DFT results

With r2SCAN, we obtain for the (010) surface of KSr2RuO5 (space group Immm) (12.2 Å film) (remark: not the ground state) a calculated band gap of 0.00 eV.
Calculations on Pt2RhSc (space group C2/m, #12) with HISS yield a calculated band gap of 0.00 eV.
Calculations on a (100)-oriented ordered RbCl0.8I0.2 surface (space group C2/m, #12) (d_slab = 20.5 Å) with HSE06 yield a calculated band gap of 4.01 eV.
With r2SCAN, we obtain for TiTa2Mo3 (space group P4/mmm) a calculated band gap of 0.00 eV.
Calculations on a (10-10) film of Ta2NbP3 (about 10 Å thick ({11-20} on the underlying hexagonal axes), with W for the outermost Ta) with optB88-vdW yield a calculated band gap of 0.00 eV.
With HSE06, we obtain for Cu2Pd (space group I4/mmm, #139) a calculated band gap of 0.00 eV.
Calculations on a (0001)-oriented Pd6La2P surface (space group R-3m, #166) (d_slab = 17.0 Å) with HSE06 yield a calculated band gap of 0.00 eV.
With rVV10, we obtain for a two-dimensional structure of ordered GaTe0.25Se0.25S0.5 (space group Pm, #6) (layer count 2) a calculated band gap of 1.06 eV.
Calculations on ZnMg2S2Te (space group Cmc2_1, #36) with HSE06 yield a calculated band gap of 3.54 eV.
With r2SCAN, we obtain for B3N2P (space group I-4m2, #119) a calculated band gap of 1.62 eV.
With HSE06, we obtain for Co2MoTi3Si3 (space group Amm2, #38) a calculated band gap of 0.00 eV.
Calculations on the (10-10) surface of BaMgAu (space group P-62m) (7.0 Å film) with HSE06 yield a calculated band gap of 0.00 eV.
With TASK, we obtain for Mn4Ir2Co4CuAuAl4 (space group I-42m) a calculated band gap of 0.00 eV.
With sX-LDA, we obtain for a two-dimensional structure of HfNAt (space group Pmmn, #59) (1-layer) a calculated band gap of 1.60 eV.
Calculations on a (110) film of Ta8Zn (about 14 Å thick) with PBEsol yield a calculated band gap of 0.00 eV.
Calculations on a (100)-oriented ordered Cd0.5Hg0.5S0.5Se0.5 surface (space group Pmn2_1, #31) (d_slab = 4.2 Å) with LDA yield a calculated band gap of 1.73 eV.